Calculated properties

1. Li3NdBi2S6 [C2/m]: r2SCAN shifted to the HSE06 gap (remark: 4f levels left out) energy at which direct absorption first reaches 1 per micrometre 3.11 eV, theoretical blueshift of the absorption onset from the bandgap 0.39 eV, energy at which direct absorption first reaches 10 per micrometre 3.33 eV, linear absorption coefficient (direct transitions, 589 nm) 0.00 per μm, ideal solar cell efficiency η (thickness L = 0.5 μm, direct absorption) 3.0 %
2. monoclinic C₁₂H₂₂BN [P2₁]: r2SCAN+rVV10 mean Bader basin volume V_Bader of C 7.9 Å³, mean Bader basin volume V_Bader of H 7.1 Å³, mean Bader basin volume V_Bader of B 3.0 Å³, mean Bader basin volume V_Bader of N 8.2 Å³